Computed values

## CaMgIn (P4/nmm), (100) surface, 13.3 Å film
DFT-PBEsol results
work function: 3.3 eV

## β-H3RbSi, (100) facet, 13.8 Å film
DFT-HSE06 results
surface energy σ: 0.1 J m⁻²